Calculated properties

Al(C$_{2}$H$_{5}$)I$_{2}$* on Al-terminated Al$_{3}$Ti(110) by rev-vdW-DF2 → shortest bond from adsorbate Al to surface Ti 2.75 Å, shortest bond from adsorbate Al to surface Al 2.95 Å, shortest bond from adsorbate I to surface Al 2.71 Å, Al-C bond length within the adsorbate 2.00 Å, C-C bond length within the adsorbate 1.53 Å, longest Al-I bond length within the adsorbate 3.00 Å
Pt (space group Fm$\bar{3}$m, #225), free-standing (111) slab, 4.98 nm thick,, thickness 22 ML, temperature 300 K, current direction [10$\bar{1}$] by GGA-PBEsol (remark: not checked against measurements) → ballistic conductance per width (Fermi level shifted by -0.2 eV) 123 G₀/nm, ballistic conductance per width (Fermi level shifted by -0.1 eV) 125 G₀/nm, ballistic conductance per width (Fermi level shifted by +0.1 eV) 102 G₀/nm, ballistic conductance per width (Fermi level shifted by +0.2 eV) 85.9 G₀/nm
ferroelectric LiTaO3 (space group R3c), Al on Li's site by DD-RSH-CAM → distance from the Al atom to its nearest neighbour, O (charge +2) 1.90 Å, displacement of the Al atom from the lattice site (charge +2) 0.24 Å, distance from the Al atom to its nearest neighbour, O (charge +1) 1.90 Å, displacement of the Al atom from the lattice site (charge +1) 0.25 Å
diamond (C), Mg at a substitutional site (Mg$_{\mathrm{C}}$), charge 0, spin 1, about C3v symmetry, nucleus: C with 4 C at 1.49 to 1.56 Å, 1.49 Å from the atom with the most spin, mean of 6 alike by PBEsol on HSE06 geometries (remark: not a gapped ground state in this method) → isotropic ¹³C hyperfine coupling a -4.64 MHz, axial ¹³C hyperfine coupling b (A∥ = a + 2b) 1.11 MHz, net spin on the atom (in its Voronoi cell) 0.013 electrons
amorphous HfO$_{2}$ surface bearing 6.7 OH groups per nm², reaction O-H* + Ru(EtCp)2 → O-Ru(EtCp)* + EtCpH (Ru(EtCp)2 = bis(ethylcyclopentadienyl)ruthenium) at a full inhibitor layer of 3-hexyne (bound by hexyne + H* → C6H11*; 2.5 per nm²), surface cell area 1.19 nm², p = 10 Pa by transition-state theory on HSE06-D3(BJ)//r²SCAN+rVV10 (remark: not checked against measurements; from a constrained structure, not a true saddle; one patch of a glass that a learned potential made; with estimated vibrations) → Arrhenius activation energy of the reaction from the adsorbed state (250 °C) 2.90 eV, log10 of the rate constant of the reaction from the adsorbed state in s⁻¹ (250 °C) -15.4, log10 of the reaction probability per collision (250 °C) -27.5
a-InGaZnO (In:Ga:Zn = 1:1:2), O atom (bonded to 2 In and 2 Zn at 1.99 to 2.31 Å), undefected host, quenched structure no. 5 by r²SCAN (remark: such values missed their lab check; a learned potential made the glass) → quadrupole coupling C_Q of ¹⁷O 1.36 MHz, field-gradient asymmetry η 0.54
neodymium-doped HfO$_{2}$, antipolar orthorhombic phase (Pbca), 6.25% of cation sites doped, 1.56% of oxygen sites vacant as compensation, zero pressure, one Hf$_{30}$Nd$_{2}$O$_{63}$ SQS by r²SCAN (remark: not checked against measurements) → shortest edge of the pseudocubic cell 5.051 Å, middle edge of the pseudocubic cell 5.100 Å, longest edge of the pseudocubic cell 5.255 Å
the reaction cyclo[CCCH2CHCCHCHCH2]* → cyclo[CCCH2CHCCCHCH2]* + H* on Rh(211) by RPBE//rev-vdW-DF2 → activation barrier from the adsorbed reactant 0.29 eV
SiHMe3 adsorbed on amorphous InGaZnO4 with 6.9 OH per nm², molecularly adsorbed at 0.86 per nm² by r²SCAN+rVV10 (remark: one small patch, and a learned potential made the glass; the surface is metastable, as it has a lower form) → shortest nonbonded distance from adsorbate H to surface H 2.01 Å, largest change in Si-H bond length on adsorption 0.010 Å
TiN(111) with a mixed O/OH termination (O:OH = 2:1) filling all sites of the next N layer, Si atom (in C6H19N2Si, which has no bond to the surface; bonded to 2 N and 2 C) of reacted SiMe2(NMe2)2 (turned into C6H19N2Si (with H from the slab, with no bond to the surface)), 1.08 nm⁻² coverage by RPBE ΔSCF on r²SCAN+rVV10 geometries (remark: its lab check passed, but had no case like this; an idealized termination; other products may be lower; the hole is probably overscreened in this small cell; a charge-transfer final state, so the main line may lie higher) → core-level Si 2p3/2 binding energy (from the Fermi level, calibrated to one measured line) 103.11 eV
gas-phase reaction CuCl(CO) → CuCl + CO by a collision-limit estimate on r²SCAN-D4//PBE0-D3(BJ) (remark: not checked against measurements) → log10 of an upper bound on the high-pressure rate constant in s⁻¹ (200 °C) -6.7, log10 of an upper bound on the high-pressure rate constant in s⁻¹ (300 °C) -2.5, log10 of an upper bound on the high-pressure rate constant in s⁻¹ (400 °C) 0.5
Si dangling bond (backed by two Si and one Ge) with added H near the interface of HfO2/SiO2 on Si0.5Ge0.5(001) strained to Si, interface 1 (upper (001) face of Si$_{0.5}$Ge$_{0.5}$ under SiO$_{2}$), 0.6 Å into Si$_{0.5}$Ge$_{0.5}$ by HISS (remark: one site in one model; a lower structure may be missing; the same calculation in HSE06 missed its lab check) → passivation reaction energy (negative if exothermic) exchanging atoms with H2 molecules (Fermi level at mid-gap of Si0.5Ge0.5) -1.25 eV
Al (space group Fm$\bar{3}$m, #225), silicon replacing aluminum at the intrinsic stacking fault on the (111) plane by r²SCAN (VASP) → relaxation volume (far from the fault) -2.3 Å³
Ca$_{5}$Ge$_{3}$ (space group I4/mcm, #140), structure optimized with r2SCAN by HSE06 + Boltzmann transport with a constant mean free path (remark: not checked against measurements; the structure isn't fully relaxed; its Fermi surface is small, so slight doping could change this greatly) → transverse orbital magnetoresistance Δρ/ρ (averaged over three axes, with field times mean free path at 100 T nm) 2.6 %, transverse orbital magnetoresistance Δρ/ρ (averaged over three axes, with field times mean free path at 1000 T nm) 150 %, longitudinal orbital magnetoresistance Δρ/ρ (averaged over three axes, with field times mean free path at 100 T nm) 0.33 %, longitudinal orbital magnetoresistance Δρ/ρ (averaged over three axes, with field times mean free path at 1000 T nm) 3.7 %
hydrogenated amorphous SiCN with 39 atomic percent hydrogen (simulated as Si$_{36}$N$_{22}$C$_{28}$H$_{54}$), reaction Si-N + NH3 → Si-NH2 + H-N of one molecule with one Si-N bond, for a single 1.77 Å bond selected for its low transition-state energy, attacked Si coordinated by 3 N and 1 C, leaving N by 3 Si at 118° and 122° to that bond by rev-vdW-DF2 on r²SCAN+rVV10 geometries (remark: the same calculation in r2SCAN+rVV10 missed its lab check on reaction energies; the glass is a bond-switching model) → reaction energy (from the free gas and the empty glass, negative if favourable) -0.32 eV
gaseous H2NCH2CH2NH2, name: ethylenediamine by r²SCAN-D4//ωB97X-D3(BJ) (remark: this method's mean absolute error is over its lab check's limit) → vertical ionization energy 8.54 eV
reaction 1/3 Al(C2H5)3(g) + IrCl(CO)3(g) → Ir(s) + 1/3 AlCl3(g) + 1/2 C2H4(g) + 1/2 C2H6(g) + 3 CO(g) by optB88-vdW//rev-vdW-DF2 (remark: this method missed its lab check, putting depositions too far uphill) → electronic reaction energy 0.99 eV, reaction free energy with each gas at 1 bar (200 °C) -1.08 eV, reaction free energy with each gas at 1 bar (300 °C) -1.48 eV, reaction free energy with each gas at 1 bar (400 °C) -1.86 eV
CoSi$_{2}$ (space group Fm$\bar{3}$m, #225), Ni interstitial defect (Ni$_{\mathrm{i}}$) by LAK + defect scattering theory (remark: not checked against measurements) → residual resistivity in the dilute limit 6.80 μΩ cm per at.%
bare W(110), N atom (in C4H12N2Sn; bonded to 2 C and Sn) of reacted Sn(NMe2)4 (split into C4H12N2Sn (on W) and 2 × C2H6N (on W)), coverage 0.88 per nm² by r²SCAN on r²SCAN+rVV10 geometries (remark: other products may be lower) → Bader charge of N (ground state) -1.25 e
the gas-phase oxidative addition Ir(MeCp) + CH4 → IrH(MeCp)(CH3) by ωB97X-D3(BJ) → reaction entropy at 298 K and 1 bar -151.4 J/(mol K), zero-point contribution to the reaction enthalpy 1.9 kJ/mol
O vacancy near the amorphous HfO$_{2}$/amorphous Al$_{2}$O$_{3}$ interface, at a depth of 0.5 Å in amorphous HfO$_{2}$ from interface 2, with 1 Al and 3 Hf nearest neighbors by HSE (remark: one site in one model; not converged with the cell's size; a lower structure may be missing; this method missed its lab check) → transition level above valence band of amorphous HfO2 (+2/0) 3.86 eV, transition level below conduction band of amorphous HfO2 (+2/0) 1.70 eV, transition level above valence band of amorphous Al2O3 (+2/0) 3.61 eV, transition level below conduction band of amorphous Al2O3 (+2/0) 1.83 eV
RhSi (space group Pnma, #62), Rh_Si-V_Si pair by GGA-PBEsol (remark: the same calculation in r2SCAN missed its lab check on diffusion in compounds) → effective formation energy (stoichiometric crystal at 300 °C) 4.76 eV
one Na atom inserted into a silicon-rich a-SiN:H network containing 13% hydrogen, charge state +1, ground-state site in each structural model, averaged over models by r²SCAN (remark: the glass is a bond-switching model) → net spin moment 0 μB
neutral B atom interacting with a neutral Pd atom in vacuum, lowest-energy spin-unrestricted solution found by scalar-relativistic r²SCAN → net number of unpaired spins (1.5 Å apart) 1